First-principles data

Ga4Al3AsSb6 (P1), neutral As antisite on the Al site (As_Al) (site 1 of 3), 42-atom simulation cell by r2SCAN => average outward displacement of the defect's nearest neighbors 0.113 Å, max. displacement of host atoms 0.144 Å